crystal & system & theory & remark & minimum bond length at the O atom (O–Si bond) [Å] \\
\hline
interstitial O in a stack of amorphous SiO2 sandwiched between Mo(110) electrodes, with an excess of 1.8 O per nm² & at interface 1, 7.3 Å from the electrode's outer plane, in amorphous SiO2, 8.9×10¹³ per cm² & r2SCAN meta-GGA & one site in one model; includes another atom's leaving its site; only metastable here & 1.6 \\